First-principles data

compound  space group  functional  remark  energy relative to the composition-weighted average of MoB$_2$ and WB$_2$ in their P6/mmm forms [meV per atom]
Mo$_2$WB$_6$  R$\bar{3}$m  optB86b-vdW  doubtful: the cell and its end members may not have kept one structure  -12.54